compound, symmetry, system, functional, lowest zone-centre optic mode frequency (negative when imaginary) [cm^-1]
PdCoNi, "P-6m2, #187", -, EAM (force field), -52.32
Ga3AlN2P2, "Cmm2, #35", -, PET-MAD-S 1.6 (machine-learned potential), 131.7
β-MoGe2, "I4/mmm, #139", -, PET-OMAD-S (machine-learned potential), 187.1
CsCl-type RuAl, -, uniaxial strain ε = +2% along [111], PET-OMAD-S (machine-learned potential), 288.9
Ti3NbO8, "P-4m2, #115", -, MACE-MPA-0 (machine-learned potential), -84.78
wurtzite SiGe, P63mc, +2.4% biaxial strain in the (0001) plane, MACE-MPA-0 (machine-learned potential), 91.85
ZrSe2, -, "2D sheet, uniaxially strained by -2.4% along a shortest lattice vector", GFN1-xTB (tight binding), 112.7
GaAlAsSb, "P3m1, #156", "+1.6% strain along the [0001] axis, no transverse cell relaxation", GGA-PBE, 54.50